Simulation summary

crystal & symmetry & case & functional & plasma frequency ω$_p$ of the free electrons [eV] \\
\hline
Pd$_4$CuAl$_3$ & Im-3m & wavelength: 633, thickness: 10 & PBEsol, from the optical spectrum & 6.29 \\
LiPd$_2$Sn & Fm-3m & - & r2SCAN, from the optical spectrum & 7.63 \\
CaPdCuGe$_2$ & I-4m2 & wavelength: 633, thickness: 10 & PBEsol, from the optical spectrum & 5.70 \\
TiTa2S6 & P-31m & - & r2SCAN, from the optical spectrum & 3.80 \\
LiMgPt$_2$Sb$_2$ & P-4m2 & wavelength: 633, thickness: 10 & PBEsol, from the optical spectrum & 6.38 \\
SrMgPd & P4/nmm & wavelength: 800, thickness: 10 & PBEsol, from the optical spectrum & 3.85 \\
Sc$_2$Mg$_5$Sn$_2$C & R-3m & wavelength: 532, thickness: 10 & PBEsol, from the optical spectrum & 5.41 \\
RaAgAu & P-6m2 & wavelength: 633, thickness: 10 & r2SCAN, from the optical spectrum & 3.97 \\